| Compound | System | Method | Remark | Result |
|---|---|---|---|---|
| bare Ru(0001) | reaction Hf(NMe2)4 → Hf(NMe2)3* + NMe2* (Hf(NMe2)4 = tetrakis(dimethylamido)hafnium) at a full inhibitor layer of diethyl disulfide (bound by Et2S2 → 2 C2H5S*; 2.5 per nm²), less one molecule per cell,, 1.57 nm² cell | optB88-vdW//r²SCAN+rVV10 | not checked against measurements | transition-state energy relative to the separated reactants -0.53 eV; surface reaction barrier starting from the adsorbed state 0.62 eV; ETS(inhibited) − ETS(uninhibited), each at its best site 2.03 eV; ΔEr for forming the adsorbed products from the non-interacting reactants -0.97 eV |
| NiAl (110), bare | reaction [C6H6N]* + MoO2Cl2 → Cl* + [C6H6N]MoO2Cl at a full inhibitor layer of aniline (bound by aniline → C6H6N* + ½ H2; 4.3 per nm²), 0.92 nm² cell, gas at 10 Pa | transition-state theory on r²SCAN+rVV10 | not checked against measurements; from a constrained structure, not a true saddle; the top may be a constrained point on the way into the layer; with estimated vibrations | log10 of the net rate per site in s⁻¹ at 250 °C, for this reaction in the absence of competing ones -10.6; log10 of the net rate per site in s⁻¹ at 400 °C, for this reaction in the absence of competing ones -8.5; log10 of the net rate per site in s⁻¹ at 550 °C, for this reaction in the absence of competing ones -7.1 |
| bare Mo(110) versus aminated monoclinic HfO2(001), with 3.8 bridging NH2 and 3.8 bridging OH per nm² | initial uptake of MoCl5 with no inhibitor, precursor at 10 Pa | transition-state theory on rev-vdW-DF2//r²SCAN+rVV10 (no better than guessing on published processes) | this method missed its lab check on sticking probabilities; first steps on ideal surfaces, not a film's selectivity; the slab has a lower form; this approach missed its lab check on selectivity; uptake on Mo(110) may be too high | log10 of the uptake rate on Mo(110) over that on nitrided HfO2 (250 °C) 0.0; log10 of the uptake rate on Mo(110) over that on nitrided HfO2 (400 °C) 0.0; log10 of the uptake rate on Mo(110) over that on nitrided HfO2 (550 °C) 0.1 |
| non-crystalline HfO2 with 6.7 surface OH groups per square nanometer | reaction Hf(NO3)4 → Hf(NO3)3* + NO3* at a full inhibitor layer of aniline (bound by aniline + OH* → C6H6N* + H2O; 4.2 per nm²), less one molecule per cell,, 1.19 nm² cell, gas at 10 Pa | transition-state theory on HSE06-D3(BJ)//r²SCAN+rVV10 | not checked against measurements; from a constrained structure, not a true saddle; one patch of a glass that a learned potential made; the product can fall back, so it assumes a further step that takes 1 s; with estimated vibrations | log10 of the net rate per site in s⁻¹ at 150 °C, for this reaction in the absence of competing ones -12.7; log10 of the net rate per site in s⁻¹ at 250 °C, for this reaction in the absence of competing ones -13.3; log10 of the net rate per site in s⁻¹ at 350 °C, for this reaction in the absence of competing ones -13.7 |
| native oxide of molybdenum, modeled as amorphous MoO3 with 4.1 OH per nm² | MoCl5 adsorbed on a full inhibitor layer of butylphosphonic acid (bound by BuPO3H2 + OH* → PC4H10O3* + H2O; 3.4 per nm²), less one molecule per cell,, 1.46 nm² cell, gas at 10 Pa | transition-state theory on HSE06-D3(BJ)//r²SCAN+rVV10 | not checked against measurements; one patch of a glass that a learned potential made; the reference layer relaxed to a lower form; with estimated vibrations | log10 of the equilibrium site occupancy (fraction of sites) by the intact molecule at 400 °C, neglecting reactions -5.6 |
| Cu (111), bare | reaction [C3H2N2]H* + HfCl4 → [C3H2N2]HfCl3* + HCl at a full inhibitor layer of imidazole (bound by imidazole → C3H3N2* + ½ H2; 6.1 per nm²), less one molecule per cell,, 1.48 nm² cell, gas at 10 Pa | transition-state theory on rev-vdW-DF2//r²SCAN+rVV10 | not checked against measurements; with estimated vibrations | log10 of the net rate per site in s⁻¹ at 150 °C, for this reaction in the absence of competing ones -12.8; log10 of the net rate per site in s⁻¹ at 250 °C, for this reaction in the absence of competing ones -10.4; log10 of the net rate per site in s⁻¹ at 350 °C, for this reaction in the absence of competing ones -8.7 |
| bare W(110) | reaction HfCp(NMe2)3 → Hf(C5H5)(NMe2)2* + NMe2* (HfCp(NMe2)3 = (cyclopentadienyl)tris(dimethylamido)hafnium) at a full inhibitor layer of 1-octanethiol (bound by OctSH → C8H17S* + ½ H2; 6.1 per nm²), less one molecule per cell,, 1.48 nm² cell | rev-vdW-DF2//r²SCAN+rVV10 | not checked against measurements; from a constrained structure, not a true saddle; the inhibitors move aside, over an unknown barrier | transition-state energy relative to the separated reactants 8.68 eV; surface reaction barrier starting from the adsorbed state 9.22 eV; ETS(inhibited) − ETS(uninhibited), each at its best site 11.06 eV |
| TiN (100), bare | reaction MoCl5 → MoCl5* (between the inhibitors) at a full inhibitor layer of 1,2-ethanedithiol (bound by ethanedithiol → C2H5S2* + ½ H2; 3.4 per nm²), 1.78 nm² cell, gas at 10 Pa | transition-state theory on r²SCAN+rVV10 | not checked against measurements; from a constrained structure, not a true saddle; its electronic state is in doubt; other bonds change too; the adsorbed precursor is ionized, so this holds only at about one per cell; the inhibitors move aside, over an unknown barrier; the product can fall back, so it assumes a further step that takes 1 s; the reference layer relaxed to a lower form; the top may be a constrained point on the way into the layer; with estimated vibrations | log10 of the net rate per site in s⁻¹ at 250 °C, for this reaction in the absence of competing ones 4.1; log10 of the net rate per site in s⁻¹ at 400 °C, for this reaction in the absence of competing ones 4.1; log10 of the net rate per site in s⁻¹ at 550 °C, for this reaction in the absence of competing ones 2.9 |
| GaN(0001), with OH on three in four of the top Ga atoms and H2O on the rest | reaction MoCl5 → MoCl5* (in which the surface's O-H bond parts), 1.05 nm² cell, gas at 10 Pa | transition-state theory on HSE06-D3(BJ)//r²SCAN+rVV10 | r2SCAN+rVV10 missed its lab check on sticking probabilities; a lower, reacted state exists; from a constrained structure, not a true saddle; includes a surface proton's move; the polar slab has an unscreened field; the slab has a lower form; with estimated vibrations | base-10 logarithm of the unimolecular rate constant from the adsorbed state in s⁻¹ at 250 °C -2.8 |
| non-crystalline SiO2 with 4.1 surface OH groups per square nanometer | MoO2Cl2 adsorbed on a full inhibitor layer of octylphosphonic acid (bound by OctPO3H2 + OH* → PC8H18O3* + H2O; 4.1 per nm²), less one molecule per cell,, 1.45 nm² cell | rev-vdW-DF2//r²SCAN+rVV10 | not checked against measurements; one patch of a glass that a learned potential made; the reference layer relaxed to a lower form; the slab has a lower form | molecular E_ads, negative for exothermic adsorption -0.33 eV |
| disordered RuO2 layer on Ru(0001), with 3.8 OH per nm² (a model of ruthenium's native oxide), carrying the product of O-H* + MoOF4 → O-MoOF3* + HF | reaction MoOF3* + H2 → MoHOF2* + HF, 1.57 nm² cell, gas at 10 Pa | transition-state theory on optB88-vdW//r²SCAN+rVV10 | not checked against measurements; its electronic state is in doubt; one patch of a glass that a learned potential made | log10 of the net rate per site in s⁻¹ at 150 °C, for this reaction in the absence of competing ones -15.6; log10 of the net rate per site in s⁻¹ at 250 °C, for this reaction in the absence of competing ones -12.1; log10 of the net rate per site in s⁻¹ at 350 °C, for this reaction in the absence of competing ones -9.8; log10 of the net rate per site in s⁻¹ at 450 °C, for this reaction in the absence of competing ones -8.1 |
| bare cubic TaN(100), distorted | HfCl4 adsorbed on a full inhibitor layer of aniline (bound by aniline → C6H6N* + ½ H2; 3.9 per nm²), less one molecule per cell,, 1.54 nm² cell, gas at 10 Pa | transition-state theory on r²SCAN+rVV10 | not checked against measurements; its electronic state is in doubt; the ideal slab's distortion is peculiar to this cell; with estimated vibrations | log10 of the equilibrium site occupancy (fraction of sites) by the intact molecule at 250 °C, neglecting reactions 0.0 |
| hydroxylated wurtzite ZnO(0001), with 5.6 bridging OH per nm² | HfCl4 adsorbed on a full inhibitor layer of (dimethylamino)trimethylsilane (bound by SiMe3(NMe2) + H* → SiC3H9* + C2H7N; 2.8 per nm²), 1.44 nm² cell | r²SCAN+rVV10 | not checked against measurements; it binds more strongly between the inhibitors; the polar slab has an unscreened field | molecular E_ads, negative for exothermic adsorption -0.33 eV |
| β-Si3N4(0001) surface terminated with 6.0 Si-H and 6.0 NH groups per nm² | reaction Si-H* + RuCp2 → Si-Ru(C5H5)* + CpH (RuCp2 = bis(cyclopentadienyl)ruthenium), 1.50 nm² cell | rev-vdW-DF2//r²SCAN+rVV10 | r2SCAN+rVV10 missed its lab check on barriers; a lower path may exist | surface reaction barrier starting from the adsorbed state 2.49 eV; transition-state energy relative to the separated reactants 1.94 eV |
| bare Mo(110) | MoCl5 adsorbed on a full inhibitor layer of octylphosphonic acid (bound by OctPO3H2 → PC8H18O3* + ½ H2; 5.9 per nm²), 1.54 nm² cell | transition-state theory on rev-vdW-DF2//r²SCAN+rVV10 | not checked against measurements; the adsorbed precursor is ionized, so this holds only at about one per cell; with estimated vibrations | Arrhenius activation energy of molecular desorption at 400 °C 0.91 eV; log10 of the molecular desorption rate constant in s⁻¹ at 250 °C 8.1; log10 of the molecular desorption rate constant in s⁻¹ at 400 °C 10.1; log10 of the molecular desorption rate constant in s⁻¹ at 550 °C 11.3 |
| non-crystalline Al2O3 with 7.2 surface OH groups per square nanometer | reaction O-H* + MoCl5 → O-MoCl4* + HCl at a full inhibitor layer of octylphosphonic acid (bound by OctPO3H2 → OctPO3H2*; 4.5 per nm²), 1.11 nm² cell, gas at 10 Pa | transition-state theory on HSE06-D3(BJ)//r²SCAN+rVV10 | not checked against measurements; from a constrained structure, not a true saddle; one patch of a glass that a learned potential made; the final products' energy is unknown; the reference layer relaxed to a lower form; the slab has a lower form; with estimated vibrations | log10 of the net rate per site in s⁻¹ at 250 °C, for this reaction in the absence of competing ones -49.0; log10 of the net rate per site in s⁻¹ at 400 °C, for this reaction in the absence of competing ones -38.6; log10 of the net rate per site in s⁻¹ at 550 °C, for this reaction in the absence of competing ones -32.0 |
| amorphous InGaZnO4 with 6.9 OH per nm² | reaction O-H* + Ru(tmm)(CO)3 → O-Ru(CO)3(tmm·H)* (Ru(tmm)(CO)3 = tricarbonyl(trimethylenemethane)ruthenium) at a full inhibitor layer of aniline (bound by aniline + OH* → C6H6N* + H2O; 4.3 per nm²), less one molecule per cell,, 1.16 nm² cell, gas at 10 Pa | transition-state theory on rev-vdW-DF2//r²SCAN+rVV10 | not checked against measurements; one patch of a glass that a learned potential made; other bonds change too; the slab has a lower form; with estimated vibrations | common logarithm of the rate coefficient for the reverse process (per second) at 250 °C 3.7 |
| hydroxylated rutile SnO2(110), with 4.7 terminal OH and 4.7 bridging OH per nm² | reaction O-[C3H9Si]* + MoCl5 → O-MoCl4* + [C3H9Si]Cl at a full inhibitor layer of (dimethylamino)trimethylsilane (bound by SiMe3(NMe2) + H* → SiC3H9* + C2H7N; 2.3 per nm²), less one molecule per cell,, 1.29 nm² cell, gas at 10 Pa | transition-state theory on r²SCAN+rVV10 | not checked against measurements; a higher saddle may lie on the way; an unconfirmed saddle; sensitive to the slab's thickness; with estimated vibrations | lg(A/s⁻¹) for the forward reaction of the adsorbed reactant, T = 400 °C 13.2; base-10 logarithm of the unimolecular rate constant from the adsorbed state in s⁻¹ at 400 °C -15.5 |
| amorphous Ta2O5 surface with 4.7 OH per nm², after Ru(cymene)(chd) adsorption via H transfer from O-H* to chd, giving O-Ru(cymene)(chd·H)* | reaction Ru(cymene)(chd·H)* + H2 → Ru(chd·H)(H2)* + cymene (with the co-reactant's H-H bond parted), 1.27 nm² cell | HSE06-D3(BJ)//r²SCAN+rVV10 | not checked against measurements; a lower path may exist; an approximate top, which may be no true saddle; an unconfirmed saddle; one patch of a glass that a learned potential made; the slab has a lower form | surface reaction barrier starting from the adsorbed state 1.18 eV; transition-state energy relative to the separated reactants 1.03 eV |